Calculated properties

Calculations on tetragonal LuNiGa5 (space group P4/mmm) (+4.5% biaxial strain in the (001) plane, other dimensions held) with PET-MAD-S 1.6 (machine-learned potential) yield an E_strain of 35.27 meV atom⁻¹ and a mean biaxial stress (tension positive) of 6.875 GPa. Calculations on orthorhombic W2Co2Ni3 (space group Cmmm) with EAM (force field) yield an atomic volume of 12.7 Å³ per atom. With HSE03, we obtain for cubic SrSnO3 (space group Pm-3m) (+3% biaxial strain in the (111) plane) an electron effective mass m* of 0.21 m_e. Calculations on rhombohedral Ca2LaAg2Al7 (space group R-3m) with r2SCAN yield a cell parameter a of 5.632 Å, a length of lattice vector c of 26.82 Å, a density of 4.217 g/cm³ and an average distance from each atom to its closest neighbor of 2.852 Å. Calculations on SnPbAs2 (space group R3m) with LDA yield a computed band-gap energy of 0.00 eV. Calculations on monoclinic HfMoSe3Te (space group Pm) with r2SCAN+rVV10 yield an average of the 6 shortest interatomic distances from the Mo site of 2.649 Å. With LDA, we obtain for urea (CH4N2O) a hole conductivity effective mass (directional harmonic mean) of 3.937 m_e. With MACE-MPA-0 (machine-learned potential), we obtain for cubic Cs2CuIrBr6 (space group Fm-3m) a softest optical mode frequency at q = 0 (negative if unstable) of -33.82 cm^-1. With r2SCAN, we obtain for monoclinic BaCuCrF6 (space group C2) an atomic volume of 15.9 Å³ per atom. Calculations on orthorhombic Fe3Al5 (space group Cmmm) with PBEsol+DMFT yield a largest screened d-shell local moment in the paramagnetic phase of 0.494 μ_B, a maximum instantaneous local moment of a d shell of 1.735 μ_B and a quasi-particle mass in units of the bare band mass of 1.673. Calculations on rhombohedral Ba3Te2O9 (space group R-3m) with WC (remark: doubtful: it includes the strain energy of another functional's geometry) yield an E_f of -2.00 eV atom⁻¹. With vdW-DF-C09, we obtain for L12 VRh3 (+0.8% biaxial strain in the (001) plane) a mean Fermi velocity ⟨v_F⟩ of 4.837 10⁵ m/s, an E_strain of 2.632 meV atom⁻¹ and a mean biaxial stress (tension positive) of 3.749 GPa. With PBEsol+DMFT, we obtain for trigonal NbVI6 (space group P-31m) a computed band-gap energy of 0.00 eV. Calculations on hexagonal BaCaPH (space group P63mc) with HSE06 yield a computed minimum vertical band gap of 2.534 eV and a hole conductivity effective mass (directional harmonic mean) of 1.630 m_e. With PBEsol, we obtain for orthorhombic MgZnLa2Al2 (space group Immm) an atomic volume of 24.0 Å³ per atom. With r2SCAN, we obtain for CdSnAs2 (space group Ama2) an atomic volume of 28.5 Å³ per atom.